Simulation summary

[DFT-PBEsol] NbWMo2(100) slab (Immm, #71), 6.3 Å thick layer: surface energy = 3.73 J/m2
[DFT-HSE06] V2Ni3(001) slab (Cmcm, #63), 6.1 Å thick layer (remark: doubtful: it includes the strain energy of another functional's geometry): surface energy = 2.18 J/m2
[DFT-r2SCAN] CuZn3Ga(100) slab (Cmcm, #63), 6.4 Å thick layer: surface energy = 0.92 J/m2
[DFT-r2SCAN] CaCu2GeSe4(100) slab (I-42m, #121), 9.1 Å thick layer: surface energy = 0.65 J/m2
[rev-vdW-DF2] NbRu3Ge2(110) slab (P4/mmm, #123), 10.6 Å thick layer (remark: doubtful: it includes the strain energy of another functional's geometry): surface energy = 1.79 J/m2
[DFT-r2SCAN] K2Li2HfSe4(010) slab (C2/m, #12), 4.0 Å thick layer: surface energy = 0.29 J/m2
[DFT-HSE06] Ti2NiAl3(10-10) slab (P63/mmc, #194), 4.4 Å thick layer (remark: doubtful: it includes the strain energy of another functional's geometry): surface energy = 1.84 J/m2
[PET-OMat-S (machine-learned potential)] Z-phase TaCrN(100) slab (P4/nmm, #129), 6.0 Å thick layer: surface energy = 2.86 J/m2
[DFT-r2SCAN] Co2PtNi2(001) slab (C2/m, #12), 8.1 Å thick layer (remark: doubtful: it includes the strain energy of another functional's geometry): surface energy = 2.43 J/m2
[DFT-PBEsol] CuGeAsSe(11-20) slab (R3m, #160), 7.9 Å thick layer: surface energy = 0.56 J/m2
[DFT-r2SCAN] Nb5Al3(101) slab (I4/mcm, #140), 4.5 Å thick layer: surface energy = 2.13 J/m2
[DFT-r2SCAN] Ca2MnN3(001) slab (P-1, #2), 5.8 Å thick layer: surface energy = 1.10 J/m2
[DFT-HSE06] CsRbO2Cl(010) slab (Cm, #8), 9.7 Å thick layer (remark: doubtful: it includes the strain energy of another functional's geometry): surface energy = 0.13 J/m2
[DFT-HSE06] Nb2RuAl3 (P63/mmc), (10-10) surface, 13.4 Å film (remark: doubtful: it includes the strain energy of another functional's geometry): surface energy = 1.89 J/m2
[DFT-PBEsol] Ti2As(001) slab (I4/mmm, #139), 21.1 Å thick layer: surface energy = 1.79 J/m2
[MEAM (force field)] Co2Ni3Al2(001) slab (C2/m, #12), 11.2 Å thick layer: surface energy = 1.87 J/m2
[PET-OMat-S (machine-learned potential)] FeCoPd4(110) slab (P4/mmm, #123), 7.6 Å thick layer: surface energy = 1.69 J/m2
[SevenNet-l3i5 (machine-learned potential)] UAsS(100) slab (P4/nmm, #129), 5.7 Å thick layer: surface energy = 1.16 J/m2
[PET-OMAD-S (machine-learned potential)] Mg2PtPd3(010) slab (Cmmm, #65), 6.1 Å thick layer: surface energy = 1.36 J/m2
[PET-OMAD-S (machine-learned potential)] Ir3Sn4(10-11) slab (R-3m, #166), 3.6 Å thick layer: surface energy = 1.03 J/m2
[PET-OMat-S+D3(BJ) (machine-learned potential)] LiFeAl2O6(010) slab (C2/m, #12), 16.8 Å thick layer (remark: not the ground state): surface energy = 1.66 J/m2
[vdW-DF-cx] TiTaSb(001) slab (I4/mmm, #139), 21.4 Å thick layer (remark: doubtful: it includes the strain energy of another functional's geometry): surface energy = 1.03 J/m2
[PET-MAD-S 1.6 (machine-learned potential)] Ti6RhCu(100) slab (I4/mmm, #139), 8.5 Å thick layer: surface energy = 2.02 J/m2
[TM] WPtAu(100) slab (P4/nmm, #129), 6.9 Å thick layer (remark: doubtful: it includes the strain energy of another functional's geometry): surface energy = 2.70 J/m2
[DFT-HSE06] PtSnS(100) slab (Pca21, #29), 6.1 Å thick layer: surface energy = 0.58 J/m2
[MS0] Al2AsBi (I-42d), (110) surface, 6.4 Å film (remark: doubtful: it includes the strain energy of another functional's geometry): surface energy = 0.70 J/m2
[BLYP] SrMg2Ag4(100) slab (I4/mmm, #139), 7.2 Å thick layer (remark: doubtful: it includes the strain energy of another functional's geometry): surface energy = 0.54 J/m2
[DFT-PBEsol] SrMgAg5 (I-4m2), (100) surface, 3.6 Å film: surface energy = 1.03 J/m2
[DFT-HSE06] Y8RuCu2(100) slab (C2/m, #12), 8.1 Å thick layer (remark: doubtful: it includes the strain energy of another functional's geometry): surface energy = 1.25 J/m2
[DFT-PBEsol] B27-TiB(110) slab, 8.1 Å thick layer: surface energy = 3.45 J/m2
[LAK] CdAlAsSe (R3m), (11-20) surface, 4.1 Å film (remark: doubtful: it includes the strain energy of another functional's geometry): surface energy = 0.45 J/m2
[DFT-PBEsol] Y6GaSb2 (P-62m), (10-10) surface, 14.1 Å film: surface energy = 0.99 J/m2